DFT results

Formula & Symmetry & Functional & Remark & Energy of formation [eV/atom] & measured \\
\hline
Lu4CoGe12 & Im-3m, cubic & DFT (PBE) & - & -0.3 & - \\
GeO2 & C2221, orthorhombic & SevenNet-0+D3(BJ) (machine-learned potential) & - & -1.7 & GeO2 (phase not stated): formation enthalpy -138.7 kcal/mol (crystalline) \\
Zr2SSeTe2 & P3m1, trigonal & DFT (PBE) & doubtful: it includes the strain energy of another functional's geometry & -1.2 & - \\
HfZr5N6 & Cm, monoclinic & PET-MAD-S 1.6 (machine-learned potential) & - & -2.0 & - \\
In5NP3As & Imm2, orthorhombic & DFT (PBEsol) & - & -0.1 & - \\
Si3C2Ge & Cm & MACE-MPA-0 (machine-learned potential) & doubtful: it relaxed to a cell whose proportions differ from the given one's by over 8% & 0.1 & - \\
Hf2SSe2Te & P3m1 & rSCAN & doubtful: it includes the strain energy of another functional's geometry & -1.3 & - \\
PdTe2 & Pa-3 & MACE-MPA-0 (machine-learned potential) & doubtful: it includes the strain energy of another functional's geometry & -0.3 & PdTe2 (P-3m1): formation enthalpy -75.75 kJ/mol (298.15 K, solution calorimetry) \\
GaBSb2 & R3m, rhombohedral & DFT (PBEsol) & - & 0.3 & - \\
Ru4Ge3Sn & R3, rhombohedral & r2SCAN meta-GGA & doubtful: it includes the strain energy of another functional's geometry & -0.2 & - \\
KAgIn2Se4 & I-4 & DFT (PBE) & - & -0.6 & - \\
ZrCoH3 & Cmcm, orthorhombic & PW91 & doubtful: it includes the strain energy of another functional's geometry & -0.4 & - \\
PdNiGe2 & Pmn21, orthorhombic & DFT-LDA & - & -0.4 & - \\
Zn4InGaO7 & P63/mmc, hexagonal & SevenNet-l3i5 (machine-learned potential) & - & -1.6 & - \\
CsMgF3 & Pm-3m & DFT (PBEsol) & - & -3.2 & - \\
Cd2Zn3S5 & R3m, rhombohedral & SevenNet-l3i5+D3(BJ) (machine-learned potential) & - & -0.8 & - \\
ZrSi3O8 & Fmm2, orthorhombic & DFT (PBEsol) & - & -3.0 & - \\
Ti4In2SiO & P-3m1, trigonal & r2SCAN meta-GGA & - & -0.8 & - \\
HfNbTi2Si4 & Pmmm, orthorhombic & PET-OMat-S (machine-learned potential) & - & -0.5 & - \\
NbTaMo2 & Fm-3m, cubic & PET-MAD-S 1.6 (machine-learned potential) & - & -0.2 & - \\
Ge2Ga2Se5 & P-3m1 & SevenNet-l3i5 (machine-learned potential) & doubtful: it includes the strain energy of another functional's geometry & -0.3 & - \\
PtIr3GeSi3 & Pm, monoclinic & PET-OMat-S (machine-learned potential) & - & -0.6 & - \\
Be2ZnCd3Te6 & P1, triclinic & DFT (PBEsol) & - & -0.3 & - \\
La2CrAlO6 & R-3, rhombohedral & rSCAN & doubtful: it includes the strain energy of another functional's geometry & -3.5 & - \\